Computed values

| crystal | symmetry | case | method | remark | surface formation energy [J/m²] |
|---|---|---|---|---|---|
| Hf2MoPd (110) surface | Fm-3m | 11.5 Å film | DFT-PBEsol | - | 2.27 |
| La2FePdO6 (11-20) surface | R-3 | 8.5 Å film | DFT-r2SCAN | not the ground state | 0.84 |
| VNi2Al (110) surface | P4/mmm | 7.5 Å film | DFT (LDA) | doubtful: it includes the strain energy of another functional's geometry | 2.43 |
| beta-NiAs2 (100) surface | - | 4.7 Å film | PET-OMat-S (machine-learned potential) | - | 1.21 |
| BaCuAs (001) surface | P213 | 6.6 Å film | DFT (LDA) | doubtful: it includes the strain energy of another functional's geometry | 0.74 |
| CaNi4Sb2 (001) surface | P42/mnm | 9.8 Å film | optB88-vdW | doubtful: it includes the strain energy of another functional's geometry | 1.45 |
| Sc4RhCu2Ga (10-10) surface | R-3m | 6.6 Å film | DFT-r2SCAN | - | 1.60 |
| Zr8Cu | I4/mmm | (100) surface, 18.9 Å film | PET-OMat-S (machine-learned potential) | - | 1.66 |
| Nb4ZnSi (101) surface | P4/mcc | 5.9 Å film | PET-OMAD-S (machine-learned potential) | - | 2.36 |
| BaCaFeN2 (010) surface | C2/m | 4.9 Å film | DFT-HSE06 | not the ground state; doubtful: it includes the strain energy of another functional's geometry | 0.61 |
| Nb2CP MAX phase (11-20) surface | - | 8.2 Å film | MACE-MPA-0 (machine-learned potential) | - | 2.11 |
| Cu2SiS2Se (010) surface | Imm2 | 5.5 Å film | mBEEF | doubtful: it includes the strain energy of another functional's geometry | 0.24 |
| ZrTiFe2 (110) surface | P4/mmm | 10.7 Å film | EAM (force field) | - | 2.13 |
| Ca5Mg (110) surface | P4/mmm | 5.6 Å film | DFT-r2SCAN | - | 0.52 |
| hcp Ba | P63/mmc | (10-10) surface, 3.8 Å film | DFT-r2SCAN | - | 0.37 |
| Sc3Si (001) surface | Pnma | 8.4 Å film | MACE-MPA-0 (machine-learned potential) | - | 1.34 |
| IrCo7Ni2 (100) surface | C2/m | 18.7 Å film | DFT-r2SCAN | doubtful: it includes the strain energy of another functional's geometry | 2.58 |
| BaTeS3 (001) surface | Pnma | 16.5 Å film | DFT-r2SCAN | - | 0.29 |
| SrBe2P2 | I4/mmm | (100) surface, 9.1 Å film | DFT-r2SCAN | - | 1.11 |
| MgAuCu2 (100) surface | I4/mmm | 3.9 Å film | r2SCAN+SOC | doubtful: it includes the strain energy of another functional's geometry | 1.28 |
| AuSn4 (110) surface | I41/a | 4.4 Å film | optB86b-vdW | doubtful: it includes the strain energy of another functional's geometry | 0.59 |
| Ir2NiGe4 (110) surface | C2/m | 10.1 Å film | r2SCAN+rVV10 | doubtful: it includes the strain energy of another functional's geometry | 1.72 |
| Pd8AuIn2 | Immm | (001) surface, 18.0 Å film | DFT-r2SCAN | - | 1.51 |
| Sr4HgPb2 (0001) surface | R-3m | 9.2 Å film | DFT-r2SCAN | - | 0.38 |